Computed values

PBE+D3(BJ) run on P2Te3 (Pnma), biaxially strained by -3% in the (100) plane finished: longest distance from Te to its first shell of neighbours = 2.996 Å, strain normal to the (100) plane = 2.540 %
rev-vdW-DF2 run on MoO6Te (Pmn21), biaxially strained by -2% in the (010) plane finished: longest distance from Te to its first shell of neighbours = 1.980 Å, strain normal to the (010) plane = 2.659 %